First-principles data

According to hybrid DFT (HSE06), the Sn_Ga defect in indium gallium zinc oxide (InGaZnO4) (space group P2/m) (ordered mixed crystal) (remark: shallow levels aren't counted) has a sole stable charge state q of 1 e.
At the DFT (r2SCAN) level, the (001) surface of Y5Ge2O12 (space group C2/m) (ending in Y over 2 O) shows a vacuum work function of 3.34 eV.
According to hybrid DFT (HSE06), the alpha-zinc diphosphide (101) surface (top layer ZnP, then P, from the bulk band edges) has a valence band maximum below the vacuum level of 5.74 eV.
According to DFT (r2SCAN), diffusion of interstitial Mg in gallium monoarsenide (GaAs) (charge state +2) has a 3D migration barrier of 0.85 eV.
At the hybrid DFT (HSE06) level, the C_O-C_O associate in monoclinic hafnium(IV) oxide (space group P21/c) (remark: C_O–C_O(+6) may not be converged; a level of C_O–C_O may be missing) shows a total spin moment for q = +6 of 0 μB.
At the hybrid DFT (HSE06) level, the P_Si-H_i associate in hafnon (hafnium(IV) silicate) (remark: the host may rearrange around P_Si–H_i(-6); some electrons of P_Si–H_i(-6) may be the host's own; P_Si–H_i(-6) may not be converged; some electrons of P_Si(-5) may be the host's own; P_Si(-5) may not be converged) shows an association energy (positive if bound) for Fermi energy at the conduction band edge of -0.17 eV.
According to hybrid DFT (HSE06), the O_Se-H_i associate in 2H-tungsten(IV) selenide has a total spin moment for q = +1 of 0 μB, a total spin moment for q = 0 of 1 μB and a total spin moment for q = -1 of 0 μB.
According to hybrid DFT (HSE06), a (104) slab of beryllium phosphinate (Be(H2PO2)2) (space group P41212) (top layer H, then H4O, from the bulk band edges) has an electron affinity (EA) of 0.37 eV.